Simulation summary

| compound | symmetry | system | theory | remark | result |
|---|---|---|---|---|---|
| zirconium carbide (ZrC) | Fm$\bar{3}$m | Pd diffusing by the vacancy mechanism, on C's site, paired with a vacancy of C | PBEsol on r2SCAN geometries | the same calculation in r2SCAN missed its lab check | E$_{a}$ for diffusion at constant c$_{v}$ 2.86 eV |
| Si/Sn co-substituted HfO$_{2}$ (monoclinic, P21/c) with cation fractions of 6.25% and 6.25%, respectively | - | stress-free, one quasi-random Hf28Si2Sn2O64 cell | r²SCAN | not checked against measurements; the polar phase is strongly distorted | ΔE vs. Pca2_1 -38.4 meV per formula unit |
| one adsorbed Ni atom on an Ag(110) substrate | - | - | GGA-PBEsol | the same calculation in r2SCAN+rVV10 missed its lab check on barriers; the adatom is metastable, as it's lower once it enters or rearranges the surface | minimum activation energy for surface diffusion by hopping 0.364 eV; hopping diffusion barrier along the second easiest direction 1.615 eV; exchange diffusion barrier with a surface atom 0.315 eV |
| copper (Cu) | Fm$\bar{3}$m | Co-P complex formed by replacing two Cu atoms with one Co and one P, 108-site supercell, 3.59 Å apart, on lattice sites 3.57 Å apart, sharing 4 host neighbours | PBEsol on rescaled r2SCAN geometries | the same calculation in r2SCAN missed its lab check on indium's pairs in Cu and Ag | binding energy (positive for attraction) -0.029 eV |
| otherwise bare Si(001)-2×1 with a single-atomic-layer Ge termination | - | reaction SiHCl2* → SiCl2* + H* (decomposition of an adsorbed fragment; the group's H moves to a surface Ge atom that is two bonds from its site) at the two atoms of one dimer (Ge-SiHCl2 and Ge-H), 2.36 nm² cell | transition-state theory on rev-vdW-DF2//r2SCAN+rVV10 | r2SCAN+rVV10 missed its lab check on barriers; a bare dimer is flat rather than buckled in some state; a lower path may exist; a spin crossing wasn't calculated; its electronic state is in doubt; the reference surface relaxed to a lower form | decadic logarithm of the kinetic constant for passing over the barrier, k in s⁻¹, at 400 °C 3.6; decadic logarithm of the kinetic constant for passing over the barrier, k in s⁻¹, at 600 °C 5.8; decadic logarithm of the kinetic constant for passing over the barrier, k in s⁻¹, at 800 °C 7.2; decadic logarithm of the kinetic constant for passing over the barrier, k in s⁻¹, at 1000 °C 8.2 |
| monoclinic hafnium oxide | - | Ba–vacancy defect pair (Ba$_{Hf}$–V$_{O}$), on the O site with 3 Hf neighbours at a mean 2.08 Å, net spin 0 μB at charge 0 and 1 μB at charge -1 | HISS | such barriers missed their lab check, and real ones can be far lower | height of the crossing point above the initial-state minimum in the configuration coordinate diagram, electron capture at q = 0 0.01 eV; Marcus-theory energy barrier to electron capture, initial charge 0 0.01 eV |
| amorphous Si$_{3}$N$_{4}$ terminated with 4.3 F and 4.3 NH per nm² | - | O atom (in C2H3O2; bonded to C, and to Si of the surface) of reacted acetic acid (split into C2H3O2 (on Si) and H (on N)), coverage 0.86 per nm² | r2SCAN on r2SCAN+rVV10 geometries | one small patch, and a learned potential made the glass; the surface is metastable, as it has a lower form; other products may be lower | ground-state q$_{Bader}$(O) -1.38 e; Bader charge of O with the core hole (hole charge included) -0.80 e; adsorbate Bader electron gain in the core-hole state (overstates charge transfer) 0.16 |
| bilayer of α-In2Se3-type Al2Se3 (fourfold side down) midway between AbBcA BcCaB and AbBcA CaAbC stacking | - | sites lettered from the bottom, anions in capitals | rev-vdW-DF2 | not checked against measurements; rough, as the gap is nearly or fully closed; sensitive to the choice of valence shells | ΔE vs. AbBcA BcCaB stacking 18.17 meV per unit cell; vdW gap d$_{vdW}$ (atomic plane to atomic plane) 3.368 Å |
| an extra Bi atom in amorphous Cu50Ta50 | - | relaxed from the largest voids, mean over sites | PBEsol on r2SCAN geometries | the same calculation in r2SCAN missed its lab check; a learned potential made the glass; other atoms move most in some hops; single hops understate the barrier to diffusion | lowest hopping barrier (single jump) 1.04 eV |
| amorphous indium gallium zinc oxide with an atomic ratio of In:Ga:Zn = 10:1:1 | - | O atom (bonded to 3 In and 1 Ga; to 2 In and 1 Ga without the defect; 3.77 Å from the defect) at interstitial H (charge +1; as a hydroxyl; nearest metals Ga at 2.4 Å, In at 2.6 Å, In at 2.8 Å, In at 2.9 Å and Zn at 3.2 Å) | r²SCAN | not checked against measurements; a learned potential made the glass; includes a lasting rearrangement of the glass; without the cell's charged background, about 0.2 eV higher per unit of positive charge; with the core hole its sign may differ | O 1s XPS binding energy shift (initial-state approximation) referenced to the mean of all O sites in the defect-free film 0.01 eV; change in the atom's initial-state O 1s binding energy on introducing the defect 0.07 eV |
| bare AlN(10-10) | - | ordered monolayer of the carboxylic acid C3H6O2 (R-COOH → RCOO* + H*, R = ethyl, H* on a surface anion) | rev-vdW-DF2 | not checked against measurements; a small difference, which magnifies errors | grafting energy per additional molecule between grafting densities of 2.59 and 3.24 nm⁻² (negative = favourable) -4.6 eV; grafting energy per additional molecule between grafting densities of 3.24 and 4.32 nm⁻² (negative = favourable) -2.5 eV |
| clean GaAs(110) surface | - | etch step *GaF + HF(g) → *GaF-F + H (on 1 As) (HF splitting its H-F bond; once the site has reacted with 1 HF), 1.35 nm² cell | rev-vdW-DF2//r2SCAN+rVV10 | not checked against measurements; a higher saddle may lie on the way; other bonds change too; the product isn't quite the equation's; the saddle covers only a later part of the step; the saddle covers only part of the step | reverse barrier height 0.47 eV |
| one adsorbed Ni atom on an Rh(110) substrate | - | - | transition-state theory on PBEsol | the same calculation in r2SCAN+rVV10 missed its lab check on barriers; a lower route may have been missed; the prefactor is assumed, and may be tenfold off | k$_{ex}$ per path, adatom ↔ surface atom (T = 25 °C) 4.5e-05 s⁻¹; k$_{ex}$ per path, adatom ↔ surface atom (T = 100 °C) 0.10 s⁻¹; k$_{ex}$ per path, adatom ↔ surface atom (T = 250 °C) 660 s⁻¹; k$_{ex}$ per path, adatom ↔ surface atom (T = 400 °C) 86000 s⁻¹ |
| reaction Ir(cod)(Cp)* → Ir(cod)* + (Cp)* on Ir(111) precovered with 1.2 (Cp) per nm² | - | 1.61 nm² cell, cod: 1,5-cyclooctadiene | optB88-vdW//rev-vdW-DF2 | the same calculation in rev-vdW-DF2 missed its lab check on clean surfaces' barriers; any barrier to entering the layer is left out; DFT didn't follow the whole path | apparent activation energy relative to the gas-phase reactant -0.13 eV |
| the aqueous oxidation of the Si-Ge bond of Si(OH)2-Ge on an edge of a ten-atom cage cut from silicon and capped with H, as on a (100) face, with Si elsewhere (a cluster model of SiGe) by H2O2 | - | 3 further explicit waters, etchant at 1 mol/L, multistep oxidation | LC-ωPBE-D3(BJ)/SMD//B3LYP-D4 | this method missed its lab check; ωB97M-V's barriers for Ge and SiGe are far above those from measured etch rates | Gibbs energy of activation at 25 °C taken as the largest increase from the reactants or any preceding minimum 102.1 kJ mol⁻¹; log10 of the per-bond transition state theory rate in s⁻¹ at 25 °C in 1 M etchant -5.1 |
| h-boron nitride | - | Be substituting for B (Be$_{B}$), at the measured lattice, charge 0, spin 1/2, about C2v symmetry, nucleus: B with 3 N at 1.41 to 1.47 Å, 3.95 Å from the atom with the most spin, mean of 2 alike | HSE | - | C$_{Q}$(¹¹B) 3.70 MHz; η$_{Q}$ 0.22; local spin population from Voronoi analysis -0.006 electrons; s-orbital spin population in the atom's PAW sphere -0.001 electrons; spin-up minus spin-down p occupation in the atom's PAW sphere -0.006 electrons |
| molybdenum monocarbide (MoC) | P$\bar{6}$m2 | solute Rh atoms, rich limits set by the pure elements or spontaneous vacancies, ignoring other compounds | r²SCAN | this method missed its lab check | equilibrium E$_{a}$ for Mo-vacancy-assisted diffusion from the ground-state site, Mo-rich 8.79 eV; Q (V_Mo mechanism, equilibrium, C-rich, from the most stable site) 8.36 eV |
| Ti(HCl)CpNCl2 adsorbed on N/Ti-terminated TiN(100) | - | - | r2SCAN+rVV10//rev-vdW-DF2 | the same calculation in rev-vdW-DF2 missed its lab check; some starts fell apart, so it may be short-lived | formation energy relative to Ti(s), CH$_{4}$(g), HCl(g), NH$_{3}$(g) and H$_{2}$(g) -0.03 eV |
| the aqueous conversion of [Te(C4H3O6)(OH)4]⁻ (octahedral, singlet, ligand bound by 2 alcohol O, protonated at carboxyl O) to [TeO(C4H4O6)(OH)3]⁻ (octahedral, singlet, ligand bound by 2 alcohol O, protonated at carboxyl O ×2) | - | balanced by liquid water; ligand, in any protonation state: L-tartrate | r2SCAN-D4/SMD//B3LYP-D4 with no outer waters | not checked against measurements | ΔG°(25 °C) 6.3 kJ mol⁻¹ |
| *AlH$_{3}$ → *AlH$_{2}$ + *H over Pt(111) | - | - | harmonic transition-state theory on optB88-vdW//rev-vdW-DF2 | the same calculation in rev-vdW-DF2 missed its lab check on barriers | log10 k$_{f}$(200 °C) in s⁻¹ 13.0; log10 k$_{f}$(300 °C) in s⁻¹ 13.1; log10 k$_{f}$(400 °C) in s⁻¹ 13.1; log10 γ at 300 °C, γ = reaction probability per gas-surface collision 0.0 |
| bixbyite In2O3 | Ia-3 | Si on In's site next to Si on In's site, charge +2, C1 symmetry | r²SCAN | further local modes may be missing | mean Si–O distance over 4 neighbors of the defect Si with the longer nearest-O distance 1.687 Å; mean bond length d_Si–O over 4 bonds of the defect Si that forms the shortest single Si–O contact 1.684 Å; total spin magnetic moment 0 μ_B |
| (2×1) reconstruction of clean Si(001) | - | band of the As-H stretch of AsH2 bonded to Si (the lower in wavenumber of 2 such; one mode per cell) at the reacting site after the step AsH3(g) → AsH2* + H* (at the two atoms of one dimer (bare Si and bare C)), 2.4 nm² cell | GGA-PBEsol | not checked against measurements; the product may have lower forms; rough, from few k-points | I$_{IR}$ per cell (in-plane, x + y) 42 km/mol |
| normal spinel magnesium aluminate | - | Pd interstitial defect (Pd$_{i}$), in the growth that favours it most, with chemical potentials relative to the elements of 0 eV for Pd | r2SCAN with HSE06 band edges | a lower state may be missing; an unsure finite-size correction; not checked against measurements | energy of formation for net charge +3 with the electron chemical potential at the VBM -1.35 eV |
| amorphous In-Ga-Zn oxide (In:Ga:Zn = 2:1:3) | - | Ga atom (neighbours O at 1.82, 1.85 and 1.86 Å; H at 1.67 Å; nearest metal Zn at 2.94 Å; 1.67 Å from the defect) at an O vacancy holding one H (charge -1; as H on metal; the missing O was bonded to 1 Ga and 3 Zn; nearest metals Ga at 1.8 Å, Zn at 1.9 Å, Zn at 2.5 Å, Zn at 2.9 Å and Zn at 3.3 Å) | r²SCAN | such values missed their lab check; a learned potential made the glass; it may ionize in a larger cell; metals trap two of the electrons, and in HSE06 such forms are almost never as stable as charge +1; the sign means little, as η is near 1 | ⁷¹Ga quadrupole coupling constant (C_Q) -15.5 MHz; asymmetry parameter η of the electric field gradient tensor 0.95 |
| clean rutile TiO$_{2}$(110) | - | reaction N2H4 → NHNH2* + H* (dissociative adsorption), 1.15 nm² cell | r2SCAN+rVV10 | sensitive to the slab's thickness | ΔZPE‡ (transition state minus adsorbed state) -0.16 eV; change in the transition-state energy on including ZPE, versus separated reactants -0.04 eV; ZPE correction to the adsorption energy of the unreacted adsorbed state 0.12 eV; change in the product's energy relative to the separated reactants on including ZPE 0.04 eV |
| vertically stacked bilayer of HfSSe over ZrS$_{2}$ (HfSSe ordered S-Hf-Se from below) in AbC CbA stacking | - | sites lettered from the bottom, anions in capitals, strained to a common lattice | rev-vdW-DF2 | not checked against measurements; sensitive to the choice of valence shells | relative energy ΔE (reference: AbC AcB stacking) 60.51 meV per unit cell; vdW gap d$_{vdW}$ (atomic plane to atomic plane) 3.465 Å |
| wurtzite zinc oxide | P6$_{3}$mc | Se substituting for O (Se$_{O}$), net spin 1 μB at charge +1 and 0 μB at charge 0 | HISS | from an extrapolated curve; such barriers missed their lab check, and real ones can be far lower | classical hole trapping barrier from configuration-coordinate potential energy curves, defect charge 0 before capture 0.00 eV |
| single tungsten adatom at an A-type step, with its square microfacet, on Re(0001) | - | - | RPBE | - | ΔE(terrace → step foot) -1.035 eV |
| the gas-phase dissociative ionization e⁻ + Pd(OH)(Me-amd) → Pd(OH) + Me-amd⁺ (rearranged) + 2 e⁻ | - | Me-amd: N,N'-dimethylacetamidinato | ωB97M-V//ωB97X-D3(BJ) | not checked against measurements | thermochemical threshold E$_{th}$(0 K) 10.75 eV |
| Mg interstitial in a-Y$_{2}$O$_{3}$ | - | charge +2, Fermi level at mid-gap, mean over cells' lowest sites | PBEsol on r2SCAN geometries | not checked against measurements; a learned potential made the glass | solution energy referenced to bulk Mg -2.78 eV; E$_{sol}$ vs. isolated Mg atom -4.50 eV |
| amorphous In-Ga-Zn oxide (In:Ga:Zn = 1:1:2) | - | In atom (bonded to 6 O; 3.54 Å from the defect) at interstitial H (charge -1; as H on metal; nearest metals Zn at 1.6 Å, Ga at 1.7 Å, Ga at 3.5 Å, In at 3.5 Å and In at 3.6 Å) | HSE06 on r2SCAN geometries | such values missed their lab check, which had only other elements; a learned potential made the glass; usually not the lowest form at this charge | nuclear quadrupole interaction constant C_Q(¹¹⁵In) 272 MHz |
| surface reaction Ni(CH$_{2}$CHCH$_{2}$)$_{2}$(ads) → Ni(CH$_{2}$CHCH$_{2}$)(CH$_{2}$CHCH)(ads) + H(ads) on Ni/Si-terminated NiSi(111) initially covered with N(CH$_{3}$)$_{2}$ at 2.6 per nm² | - | 1.16 nm² cell | rev-vdW-DF2 | this method missed its lab check on clean surfaces' barriers; the layer rearranges into a higher form than its reference, and a lower one may exist; it binds differently on the clean surface | ΔE$_{a}$,app (covered − clean), with gas-phase reference states 1.16 eV |